Simulation summary

Within hybrid DFT (HSE06), gallium-site technetium in GaN (ground-state configuration in each charge state) (remark: not checked against measurements) is found to have an ε(+2/+1) − E_VBM at ΔV/V = -1.5% (hydrostatic) of 1.472 eV, an ε(+2/+1) − E_VBM at ΔV/V = +1.5% (hydrostatic) of 1.515 eV, a defect level E(+2/+1) − Ev, (001) biaxial strain of -2% of 1.403 eV, a defect level E(+2/+1) − Ev, (001) biaxial strain of +2% of 1.451 eV, a Fermi level above EV at which the stable charge state changes between +2 and +1, for the lowest-energy defect orientation at -1% strain under uniaxial stress along [100] of 1.432 eV and a Fermi level above EV at which the stable charge state changes between +2 and +1, for the lowest-energy defect orientation at +1% strain under uniaxial stress along [100] of 1.465 eV.
Within ωB97X-D3(BJ), gaseous TaPhF4⁻ (doublet, anion of: tetrafluoro(phenyl)tantalum) is found to have a lowest Hirshfeld spin population among the fluorine atoms of 0.02 and a highest fluorine atomic spin population (Hirshfeld) of 0.03.
CH₃CHCH adsorbate on Al₃Ti(110), Al-terminated was studied in r2SCAN+rVV10//rev-vdW-DF2 (remark: the same calculation in rev-vdW-DF2 missed its lab check), where its formation energy with CH₄(g) and H₂(g) as reference states equals 2.93 eV.
the reaction CH2C(CH2)N* → CH2CN* + CH2* on Ni-terminated δ-Ni2Si(100) (axes b < a < c) was studied in harmonic transition-state theory on rev-vdW-DF2 (remark: this method missed its lab check on barriers), where its log10(k1/s⁻¹), forward step, T = 200 °C equals -0.7, its log10(k1/s⁻¹), forward step, T = 300 °C equals 1.8, its log10(k1/s⁻¹), forward step, T = 400 °C equals 3.5 and its common logarithm of the rate constant of the back reaction in s⁻¹ per site, at 300 °C and unit coverages equals 4.3.